First-principles data

methylated amorphous SiO2 (a model of SiOCH), with 2.8 Si-CH3 and 1.4 OH per nm², tricarbonyl(1,3-cyclohexadiene)ruthenium adsorbed on a full inhibitor layer of (dimethylamino)trimethylsilane (bound by SiMe3(NMe2) + H* → SiC3H9* + C2H7N; 0.7 per nm²), 1.45 nm² cell / r2SCAN+rVV10 (remark: one patch of a glass that a learned potential made; the slab may have a lower form) / minimum interatomic distance between C of the adsorbed molecule and O of the substrate surface 3.03 Å / elevation of the precursor's Ru above the highest non-hydrogen atom of the undisturbed layer 0.4 Å / net Bader charge on the adsorbed molecule 0.00 e